Within DFT-r2SCAN, D023 TlPd3 is found to have an E_f of -0.24 eV atom⁻¹. Within r2SCAN+rVV10, orthorhombic calcium hafnate in #62 is found to have an E_f of -3.71 eV atom⁻¹. In the lab, CaHfO3 (Pnma) shows a formation enthalpy of -433 kcal/mol (298 K). RuAsTe in P21/c was studied in r2SCAN+rVV10, where its E_f equals -0.49 eV atom⁻¹. Within DFT-r2SCAN, MgAl2Se4 in R-3m is found to have an E_f of -1.14 eV atom⁻¹. Within DFT-r2SCAN, SrCaZn2 in Pmc21 is found to have an E_f of -0.22 eV atom⁻¹. Within r2SCAN+U, Ba8PbNi7F32 in P1 is found to have an E_f of -3.26 eV atom⁻¹. Ba2ZnO3 in C2/c was studied in DFT-r2SCAN, where its E_f equals -2.46 eV atom⁻¹. Within DFT-r2SCAN, monoclinic V2Lu2O7 in #12 is found to have an E_f of -3.21 eV atom⁻¹.